With DD-PBE0 on HSE06 geometries, we obtain for Co on Ti's site in rutile TiO2 (space group P42/mnm) (charge +2, spin 3/2, about Cs symmetry, nucleus: Ti with 6 O at 1.82 to 2.17 Å, 2.17 Å from the atom with the most spin) (remark: not checked against measurements; a lower, rearranged state exists) a ⁴⁷Ti QCC of 22.2 MHz.
With DD-PBE0 on HSE06 geometries, we obtain for Pt substituting for Ti in tetragonal SrTiO$_3$ (charge -1, spin 1/2, about C1 symmetry, nucleus: Ti with 6 O at 1.81 to 2.06 Å, 3.94 Å from the atom with the most spin) (remark: not checked against measurements; some of the distortion may be the host's own) a ⁴⁷Ti QCC of -32.7 MHz.